Simulation summary

[HSE] PbGeO3 (Cmcm): calculated direct band gap = 2.983 eV
[HSE06@PBE] SnBiSbTe4, free-standing 2D crystal, in-plane uniaxial ε = +3%, ⊥ shortest lattice translation: conduction band minimum below the vacuum level = 4.4 eV